formula, space group, system, functional, remark, result, expt.
tetragonal B2AsP, P-4m2, -, hybrid DFT (HSE06), -, total magnetic moment per atom 0.0 μ_B/atom, -
trigonal Bi2Te3, P-3m1, -, r2SCAN+rVV10, -, total magnetic moment per atom 0.0 μ_B/atom, -
Co4PtGa5, R-3m, -, DFT (r2SCAN), -, total magnetic moment per atom 0.0 μ_B/atom, -
TiPdSn, P63mc, (10-13) surface, DFT (r2SCAN), may be polar, surface energy 1.7 J/m^2, -
monoclinic BaLaN4, C2, -, DFT (r2SCAN), -, "r2SCAN Fermi-surface spread of the superconducting gap Δ_k, including any spin-orbit correction 46 %; clean-limit London penetration depth (r2SCAN, with any spin-orbit correction) 52 nm; ξ_0 (clean limit, r2SCAN + any SOC correction) 410 nm; λ_ep⟨(ħω)²⟩ in r²SCAN, including any correction for spin–orbit coupling 820 meV²; α²F-weighted log-average phonon energy from r2SCAN, including any correction for SOC 22.0 meV; depairing critical current density in the clean limit 9 MA/cm²", -
tetragonal PtGeO4, I41md, -, DFT (r2SCAN), -, ρ 9.08 g/cm³; energy above the convex hull of competing phases 1 meV atom⁻¹; cohesive energy E_c 4.71 eV per atom, -
TlSe-type TlInS2, -, -, r2SCAN+rVV10, -, computed energy band gap 1.1 eV, TlInS2 (C2/c): band gap = 2.2 eV (indirect)
Gd3O3N, R3m, -, DFT (r2SCAN), -, bulk modulus B_0 145 GPa, -